Task: estimate the rev-vdW-DF2 result for ε-InSe.
Answer: heat of formation -0.49 eV per atom
Experimentally, InSe (phase not stated) has a formation enthalpy of -118 kJ/mol, or -0.6115 eV/atom (powder, 298.15 K, uncertainty 13 kJ/mol, auxiliary data not documented, oxygen combustion calorimetry).

Q: What does DFT (r2SCAN) give for Na2Mg2Zr6In2N3 (P-3m1, no. 164)?
A: The heat of formation is -0.90 eV per atom.

Task: estimate the r2SCAN+rVV10 result for Si5O(AsO4)6 (R-3, no. 148).
Answer: heat of formation -1.96 eV per atom

Task: estimate the DFT (r2SCAN) result for W7CuC8 (Fm-3m, no. 225) (spin-unpolarized).
Answer: heat of formation 0.36 eV per atom

Q: What does DFT (PBEsol) give for Sc2Zr3MoN6 (C2/m, no. 12)?
A: The heat of formation is -1.77 eV per atom.

Task: estimate the DFT (r2SCAN) result for Sn5O6 (Cc, no. 9).
Answer: heat of formation -1.50 eV per atom

Task: estimate the DFT (PBEsol) result for Pt4CuAl (Cmmm, no. 65).
Answer: heat of formation -0.50 eV per atom

Task: estimate the DFT (r2SCAN) result for Ir6BeZnGa4 (P4mm, no. 99).
Answer: heat of formation -0.47 eV per atom

Task: estimate the r2SCANh result for Ca10As2S7 (P21/c, no. 14).
Answer: heat of formation -2.18 eV per atom

Task: estimate the DFT (r2SCAN) result for La2Ir (C2/m, no. 12) (spin-unpolarized).
Answer: heat of formation -0.69 eV per atom

Task: estimate the r2SCAN+rVV10 result for KHf3N4 (P63/mmc, no. 194).
Answer: heat of formation -1.70 eV per atom

Q: What does DFT (r2SCAN) give for BaBiO3 (Pm)?
A: The heat of formation is -1.99 eV per atom.